r2SCAN ΔSCF run on monoclinic gallium sesquioxide, Mg-S pair (Mg_{Ga}–S_{O}), charge +1, on the Ga site with 6 O at 1.94 to 2.07 Å and the O site with 3 Ga at 1.84 to 1.94 Å, atom: Mg with 5 O at 1.97 to 2.11 Å and 1 S at 2.68 Å, part of the defect (remark: such values missed their lab check, which had only other elements; the frozen core may make Mg's shifts 10 to 20% too large) finished: Mg 2p XPS chemical shift vs. Mg on the Ga site (q = -1) = 1.02 eV, initial-state term of ΔE_B(Mg 2p) (reference: Mg on the Ga site, defect charge -1) = 1.09 eV, final-state component of the Mg 2p CLS (vs. Mg_Ga with q = -1) = -0.07 eV